Within DFT-PBEsol, Mg4PdAg2 [R-3m, no. 166] is found to have a mean density of states in a window of roughly ±0.4 eV centred on EF of 0.326 states/eV per atom. Within DFT-PBEsol, Pb substituting for In in Sc4InSe6 [P21/m] (1 in 4) is found to have a mean density of states in a window of roughly ±0.4 eV centred on EF of 0.339 states/eV per atom. A neutral Bi vacancy in MgCo2BiO6 [R3, no. 146] (40-site supercell) was studied in DFT-PBEsol, where its mean density of states in a window of roughly ±0.4 eV centred on EF equals 0.512 states/eV per atom, its spin polarization around the Fermi energy equals -18.62 %, its net spin magnetisation per cell equals 2.342 μ_B and its highest spin magnetic moment among all atomic sites equals 0.326 μ_B. Within DFT (LDA), Ba2C2Cl [C2/c, no. 15] (remark: doubtful: the average over energy may be far from the value at the Fermi level itself, and can even change the other way) is found to have a mean density of states in a window of roughly ±0.4 eV centred on EF of 0.360 states/eV per atom. Within DFT (LDA), YZr2N3 [I4/mmm, no. 139] is found to have a mean density of states in a window of roughly ±0.4 eV centred on EF of 0.268 states/eV per atom. Within OFR2, NiPt2I9 [P321, no. 150] is found to have a mean density of states in a window of roughly ±0.4 eV centred on EF of 0.642 states/eV per atom, a spin polarization around the Fermi energy of -24.74 % and a highest spin magnetic moment among all atomic sites of 0.908 μ_B. Within DFT-HSE06, a La-for-Sr substitution in SrY3Zn4 [P4/mmm, no. 123] (1 in every 4 substituted) is found to have a mean density of states in a window of roughly ±0.4 eV centred on EF of 0.640 states/eV per atom. Within DFT-PBEsol, V3PdCu [I4mm, no. 107] is found to have a mean density of states in a window of roughly ±0.4 eV centred on EF of 0.909 states/eV per atom.